Simulation summary

amorphous SiO2 surface bearing 4.1 OH groups per nm², reaction Ru(tmm)(CO)3 → Ru(tmm)(CO)2* + CO (Ru(tmm)(CO)3 = tricarbonyl(trimethylenemethane)ruthenium) at a full inhibitor layer of butyl(dimethylamino)dimethylsilane (bound by SiMe2(nBu)(NMe2) + H* → SiC6H15* + C2H7N; 2.1 per nm²), less one molecule per cell,, 1.45 nm² cell, gas at 10 Pa / transition-state theory on optB88-vdW//r2SCAN+rVV10 (remark: not checked against measurements; one patch of a glass that a learned potential made; the slab has a lower form; with estimated vibrations) / log10 of the net rate per site in s⁻¹, ignoring competing reactions (150 °C) -12.0 / log10 of the net rate per site in s⁻¹, ignoring competing reactions (250 °C) -10.0 / log10 of the net rate per site in s⁻¹, ignoring competing reactions (350 °C) -8.7
interstitial O at the 104° (2 -3 5)/(-1 0 -1) asymmetric grain boundary in MnP-type NiSi, site ranked 80 of 156 from the most stable by a learned potential, 0.79 solute atoms per nm² / r2SCAN (remark: may depend on the cell's size) / shortest O-Si distance 1.66 Å / Bader charge of the O solute -1.64 e / Voronoi volume of the O solute 10.3 Å³
a free-standing (001) film of 4 cation layers cut from polar orthorhombic (Pca21) Hf0.5Zr0.5O2, polar axis c, Hf and Zr in alternate planes, with 2 H2O taken up on each face and 1 × (H⁺ taken off on the positive face and H⁺ added on the negative face) per 26 Å² cell / one-shot HSE06 on r2SCAN+rVV10 orbitals and geometries (remark: this method missed its lab check; sensitive to the arrangement of H; the k-mesh can miss a band edge) / ionisation energy (from the bulk band edge, polarization's positive face) 6.83 eV / ionisation energy (from the bulk band edge, polarization's negative face) 6.41 eV
reaction Me-amd* → CH3NC(CH3)NCH2* + H* on Al-terminated RuAl(100), Me-amd: N,N'-dimethylacetamidinate / harmonic transition-state theory on optB88-vdW//rev-vdW-DF2 (remark: the same calculation in rev-vdW-DF2 missed its lab check on barriers) / log10 of the forward rate constant in s⁻¹ (200 °C) -3.7 / log10 of the forward rate constant in s⁻¹ (300 °C) -0.9 / log10 of the forward rate constant in s⁻¹ (400 °C) 1.1 / log10 of the backward rate constant in s⁻¹ (300 °C, per site at unit coverages) 1.6
β-Si3N4(0001) covered with NH2 (6.0 nm⁻²) and NH (6.0 nm⁻²), band of the symmetric C-H stretch of CH3 bonded to Si (2 modes per cell) at the reacting site after the step N-H* + SiMe3(NMe2) → N-SiMe2(NMe2)* + CH4, 1.5 nm² cell / rev-vdW-DF2 (remark: the product may have lower forms) / mean length of the stretching bonds 1.104 Å
gaseous BClI⁻, singlet, anion of: chloroiodoboron / ωB97X-D3(BJ) / Hirshfeld charge on the B atom -0.29 e / Hirshfeld charge on the Cl atom -0.26 e / Hirshfeld charge on the I atom -0.45 e
AlN(0001) with NH3 adsorbed on a quarter of the first-layer Al atoms and NH2 on all the others, Al atom (bonded to O and 2 C, and to N of the surface) of intact adsorbed AlMe2(OiPr), coverage 1.00 per nm² / PBEsol ΔSCF on r2SCAN+rVV10 geometries (remark: its lab check passed, but had no case like this; the slab has an unscreened polarization field; the slab's own field lowers the top's lines by roughly 0.55 eV against the substrate's) / core-level Al 2p3/2 binding-energy shift (relative to the substrate's own line) -0.65 eV
wz-AlN:Zn,Hf with 25% Zn and 25% Hf as percentages of all cation sites, stress-free, one quasi-random Al24Zn12Hf12N48 cell / r2SCAN+rVV10 (remark: this method missed its lab check) / electromechanical coupling kt² 22.6 %
clean Si(001)-2x1 with its in-plane lattice constant changed by +1.5%, neutral Sn atom on Si's site, 2.44 nm² cell / HSE06-D3(BJ)//r2SCAN+rVV10 (remark: r2SCAN+rVV10 missed its lab check) / segregation energy from the ninth atomic layer to the top atomic layer (negative if favourable) -0.83 eV / segregation energy from the ninth atomic layer to the second atomic layer (negative if favourable) -0.25 eV / segregation energy from the ninth atomic layer to the third atomic layer (between the dimer rows) (negative if favourable) -0.34 eV / segregation energy from the ninth atomic layer to the fourth atomic layer (between the dimer rows) (negative if favourable) -0.25 eV / segregation energy from the ninth atomic layer to the fourth atomic layer (under a dimer row) (negative if favourable) 0.18 eV / segregation energy from the ninth atomic layer to the sixth atomic layer (negative if favourable) -0.01 eV
reaction Cu(dmap)2* → Cu(CH3N(CH3)CH2CH(CH2)O)(dmap)* + H* on Al-terminated θ-CuAl2(001) precovered with 1.6 dmap per nm², 1.83 nm² cell, dmap: 1-dimethylamino-2-propoxide / optB88-vdW//rev-vdW-DF2 (remark: the same calculation in rev-vdW-DF2 missed its lab check on clean surfaces' barriers; the surface itself rearranges; the layer rearranges into a higher form than its reference, and a lower one may exist; a lower path, on which other bonds change too, may exist) / energy of the transition state relative to the gas-phase reactant -1.44 eV
the gas-phase dissociation Mo(CO)5(OH2) → Mo(CO)4(OH2) + CO / r2SCAN-D4//ωB97X-D3(BJ) (remark: not checked against measurements) / bond dissociation energy at 0 K 1.59 eV
O atom adsorbed on the surface of a freestanding 1T-SnSe2 monolayer / r2SCAN+rVV10 (remark: the same atoms are lower as another defect; such values missed their lab check) / transition level above valence band (+2/0) -0.25 eV / transition level below conduction band (+2/0) 1.35 eV / transition level relative to the vacuum level (+2/0) -6.58 eV